Simulation summary

Task: estimate the HSE06 result for RbKDy2S4 in C2/m, #12.
Answer: largest local spin magnetic moment μ_spin 4.995 Bohr magnetons

Task: estimate the GGA-PBEsol result for ZnCdSn2O6 in R3, #146.
Answer: cell length a 5.406 Å, unit-cell parameter c 14.39 Å, density ρ 6.993 g/cm3 and mean NN distance 2.061 Å